First-principles data

When F5 Lu1 Pb1 (#15) is calculated with r2SCAN, the electron density of states mass is 1.2 m_e, the effective density of conduction states at 300 K is 3.4e+19 per cm³, the distance to the next conduction band is 0.16 eV, the hole mass is 4.5 m_e, the hole density of states mass is 6.3 m_e and the effective density of valence states at 300 K is 4e+20 per cm³.